amorphous multicomponent oxide with In, Ga and Zn cations in a mole ratio of 5:1:6, O atom (bonded to 2 In and 2 Zn; 3.67 Å from the defect) at interstitial H (charge -1; as H on metal; nearest metals Zn at 1.7 Å, Zn at 1.9 Å, In at 2.3 Å, Zn at 2.5 Å and Zn at 3.1 Å)
functional: HSE06 on r²SCAN geometries
remark: such values missed their lab check; a learned potential made the glass; usually not the lowest form at this charge; includes a lasting rearrangement of the glass
oxygen-17 quadrupolar coupling C_Q: 3.54 MHz

amorphous multicomponent oxide with In, Ga and Zn cations in a mole ratio of 1:1:4, O atom (bonded to 1 In and 2 Zn; to 2 In and 2 Zn without the defect; 2.76 Å from the defect) at interstitial H (charge +1; as a hydroxyl; nearest metals Zn at 2.4 Å, In at 2.5 Å, Zn at 2.5 Å, In at 2.6 Å and Zn at 2.7 Å)
functional: HSE06 on r²SCAN geometries
remark: such values missed their lab check; a learned potential made the glass; includes a lasting rearrangement of the glass
oxygen-17 quadrupolar coupling C_Q: 2.68 MHz

a-InZnO (In:Zn = 5:1), O atom (bonded to 3 In and 1 Zn; 2.58 Å from the defect) at an O vacancy holding one H (charge +1; as H on metal; the missing O was bonded to 3 In and 1 Zn; nearest metals In at 1.8 Å, In at 2.0 Å, Zn at 2.2 Å, In at 2.4 Å and In at 3.4 Å)
functional: r²SCAN
remark: such values missed their lab check; a learned potential made the glass; includes a lasting rearrangement of the glass
oxygen-17 quadrupolar coupling C_Q: 3.05 MHz
quadrupole asymmetry parameter η: 0.50

In₂O₃ in the amorphous phase, O atom (bonded to 4 In; 3.44 Å from the defect) at an O vacancy (charge 0; the missing O was bonded to 3 In; nearest metals In at 1.8 Å, In at 2.0 Å, In at 2.6 Å, In at 3.5 Å and In at 3.8 Å)
functional: r²SCAN
remark: such values missed their lab check; a learned potential made the glass; the structure isn't a minimum in HSE06
oxygen-17 quadrupolar coupling C_Q: -2.05 MHz
quadrupole asymmetry parameter η: 0.76

amorphous Ga-Zn oxide (Ga:Zn = 2:1), O atom (bonded to 2 Ga and 1 Zn; 2.93 Å from the defect) at an O vacancy (charge 0; the missing O was bonded to 2 Ga and 1 Zn; nearest metals Ga at 1.5 Å, Ga at 1.6 Å, Zn at 2.4 Å, Zn at 3.1 Å and Ga at 3.2 Å)
functional: HSE06 on r²SCAN geometries
remark: such values missed their lab check; a learned potential made the glass
oxygen-17 quadrupolar coupling C_Q: 3.16 MHz

a-InZnO (In:Zn = 2:1), O atom (bonded to 3 In and 1 Zn; 2.99 Å from the defect) at an O vacancy (charge 0; the missing O was bonded to 3 In and 1 Zn; nearest metals In at 2.0 Å, In at 2.1 Å, In at 2.5 Å, Zn at 2.8 Å and In at 3.0 Å)
functional: r²SCAN
remark: such values missed their lab check; a learned potential made the glass; it may ionize in a larger cell
oxygen-17 quadrupolar coupling C_Q: 1.36 MHz
quadrupole asymmetry parameter η: 0.84

low-density amorphous InGaZnO₄ (5.53 g/cm³), O atom (bonded to 1 In and 2 Ga; 2.90 Å from the defect) at an O vacancy with one H 2.7 Å away (charge -1; as H on metal; the missing O was bonded to 2 In and 1 Zn; the metals nearest to the vacant site are Zn at 1.7 Å, In at 1.7 Å, In at 2.3 Å, Zn at 3.2 Å and In at 3.3 Å)
functional: HSE06 on r²SCAN geometries
remark: such values missed their lab check; a learned potential made the glass; metals trap two of the electrons, and in HSE06 such forms are almost never as stable as charge +1
oxygen-17 quadrupolar coupling C_Q: 4.17 MHz

a-InZnO (In:Zn = 1:1), O atom (bonded to 3 In at 2.02 to 2.32 Å), quenched sample no. 5, free of defects
functional: r²SCAN
remark: such values missed their lab check; a learned potential made the glass
oxygen-17 quadrupolar coupling C_Q: 6.01 MHz
quadrupole asymmetry parameter η: 0.34

amorphous multicomponent oxide with In, Ga and Zn cations in a mole ratio of 1:1:2, O atom (bonded to 2 In and 2 Zn; 3.92 Å from the defect) at an O vacancy with one H 3.1 Å away (charge -1; as H on metal; the missing O was bonded to 2 Ga and 1 Zn; the metals nearest to the vacant site are In at 1.8 Å, Zn at 2.1 Å, Ga at 2.7 Å, In at 3.0 Å and Ga at 3.1 Å)
functional: LAK on r²SCAN geometries
remark: such values missed their lab check; a learned potential made the glass; it may ionize in a larger cell; metals trap two of the electrons, and in HSE06 such forms are almost never as stable as charge +1
oxygen-17 quadrupolar coupling C_Q: 1.03 MHz

a-InGaO (In:Ga = 1:2), O atom (bonded to 1 In and 2 Ga; to 3 Ga without the defect; 1.67 Å from the defect) at an O vacancy with two H 3.5 and 4.1 Å away (charge 0; as two H on metals; the missing O was bonded to 1 In and 2 Ga; the metals nearest to the vacant site are Ga at 2.0 Å, In at 2.0 Å, Ga at 2.3 Å, In at 3.0 Å and In at 3.5 Å)
functional: LAK on r²SCAN geometries
remark: such values missed their lab check; a learned potential made the glass
oxygen-17 quadrupolar coupling C_Q: 6.42 MHz

a-InGaO (In:Ga = 3:1), O atom (bonded to 3 In and 1 Ga; 2.75 Å from the defect) at an O vacancy with one H 3.6 Å away (charge -1; as H on metal; the missing O was bonded to 3 In and 1 Ga; the metals nearest to the vacant site are Ga at 1.3 Å, In at 1.7 Å, In at 2.6 Å, In at 2.6 Å and In at 3.7 Å)
functional: HSE06 on r²SCAN geometries
remark: such values missed their lab check; a learned potential made the glass; metals trap two of the electrons, and in HSE06 such forms are almost never as stable as charge +1
oxygen-17 quadrupolar coupling C_Q: 3.51 MHz

Ga₂O₃ in the amorphous phase, O atom (bonded to 3 Ga; 2.45 Å from the defect) (the lower in coupling of 2 such) at interstitial H (charge -1; as a hydroxyl; nearest metals Ga at 2.5 Å, Ga at 2.6 Å, Ga at 3.1 Å, Ga at 3.1 Å and Ga at 3.2 Å)
functional: LAK on r²SCAN geometries
remark: such values missed their lab check; a learned potential made the glass; metals trap two of the electrons; includes a lasting rearrangement of the glass
oxygen-17 quadrupolar coupling C_Q: 5.83 MHz